Within PBEsol, the band of the Si-N stretch of N bonded to two C and Si (mixed with the motion of the slab's own bonds; symmetric N-C stretch of CH3 bonded to N; one mode per cell) at the reacting site after the step SiMe3(NMe2) → SiMe3* + NMe2* on clean Si(100)-p(2×2) with buckled dimers (1.2 nm² cell) (remark: the product may have lower forms) is found to have a harmonic frequency of 655 cm⁻¹.
The band of the Si-O stretch of OH bonded to Si (mixed with the bend of OH bonded to Si; motion of the slab's own bonds; 4 modes per cell) at the reacting site before the step O-H* + RuCp2 → O-Ru(C5H5)* + CpH on α-cristobalite SiO2(101) with 4.9 single silanols per nm² (1.6 nm² cell) was studied in r2SCAN+rVV10 (remark: such values missed their lab check in r2SCAN+rVV10), where its mean harmonic wavenumber weighted by IR intensity equals 915 cm⁻¹ and its harmonic frequency with H replaced by D equals 868 cm⁻¹.
The O–C complex (O_i–C_Al) in alpha-Al2O3 (charge -1, C1 symmetry, local vibrational mode: the highest of 3, shared by the defect's O and C) was studied in r2SCAN (remark: its lab check passed, but had no case like this), where its harmonic vibrational frequency equals 2011 cm⁻¹, its ω_harm (¹²C → ¹³C at the defect's C) equals 1963 cm⁻¹ and its harmonic vibrational frequency with ¹⁸O substituted for ¹⁶O at the defect O atom equals 1967 cm⁻¹.
Within RPBE at r2SCAN's lattice, the C–C complex (C_Si–C_N) in beta-Si3N4 (charge +2, C1 but nearly Cs symmetry, local vibrational mode: the highest of 3, shared by the defect's C and C) is found to have a harmonic vibrational frequency of 1332 cm⁻¹.